Calculated properties

Formula & Symmetry & Case & Functional & Remark & Result \\
\hline
α-quartz SiO2 & P3221 & Mg on Si's site next to a vacancy of O, charge -2 & r2SCAN & the vacancy's electrons may be shared out unevenly & Bader charge of Si (one atom 2.0 Å from the defect's centre) 1.74 e; Bader charge of O (one atom 2.2 Å from the defect's centre) -1.59 e; Bader charge of O (mean over 2 atoms 2.3 Å from the defect's centre) -1.59 e; Bader charge of O (one atom 3.0 Å from the defect's centre) -1.62 e; Bader charge of O (one atom 3.2 Å from the defect's centre) -1.63 e; Bader charge of Si (one atom 3.3 Å from the defect's centre) 3.21 e \\
clean Si(100)-p(2×2) surface with asymmetric dimers & - & surface Si atom (bonded to 3 Si, and to Cl of the adsorbate; 0.3 Å below the adsorbate-free surface's top heavy atom) beside reacted BCl3 (split into BCl2 (on Si) and Cl (on Si)), adsorbed at a surface density of 0.85 × 10¹⁴ per cm² & r2SCAN on r2SCAN+rVV10 geometries & other products may be lower & Bader charge of Si (ground state) 0.67 e; Bader charge of Si (with the core hole, counting its charge) -0.50 e \\
bare β-Si3N4(0001) & - & surface Si atom (bonded to 3 N; 0.5 Å below the surface's top heavy atom; one of 9 alike) & r2SCAN on r2SCAN+rVV10 geometries & the surface is metastable, as it has a lower form; less sure, as electrons probably drifted into a level that the hole pulls down & Bader charge of Si (with the core hole, counting its charge) 2.68 e \\
bare (010) surface of NiSi (space group Pnma, b < a and b < c) & - & surface Si atom (bonded to 4 Ni and Si, and to Cl of the adsorbate; 0.1 Å above the adsorbate-free surface's top heavy atom; one of 3 alike) beside reacted InCl3 (split into In (on Ni) and 3 × Cl (on Si)), adsorbed at a surface density of 0.89 × 10¹⁴ per cm² & r2SCAN on r2SCAN+rVV10 geometries & the thin slab distorts; the surface is metastable, as it has a lower form; other products may be lower & Bader charge of Si (ground state) 0.82 e; Bader charge of Si (with the core hole, counting its charge) 0.03 e \\
4H-SiC & P63mc, hexagonal & F(C)-v(C) associate, 4H polytype, -1 charge state, C site with 4 Si neighbors at 1.89 Å & r2SCAN & - & Bader charge of Si (one atom 3.7 Å from the defect's centre) 2.73 e; Bader charge of C (mean over 2 atoms 3.9 Å from the defect's centre) -2.75 e; Bader charge of C (one atom 4.3 Å from the defect's centre) -2.69 e; Bader charge of C (one atom 4.5 Å from the defect's centre) -2.76 e \\